Simulation summary

Compound & Symmetry & System & Functional & Result \\
\hline
Co2PdNi & Pmmm & - & EAM (force field) & arithmetic mean of the Voigt and Reuss shear moduli 53.72 GPa; Hill Young's modulus E_H 145.5 GPa; Poisson's ratio ν_H in the Hill approximation 0.354; longitudinal sound velocity v_l (polycrystalline) 4.969 km/s; transverse sound velocity v_t of the polycrystalline aggregate 2.361 km/s; Debye temperature from elastic wave velocities 343.6 K \\
In3P2Sb & P2 & neutral P vacancy (site 2 of 3), 24-atom cell, from the pure elements & PET-OMat-S (machine-learned potential) & E_form 1.76 eV \\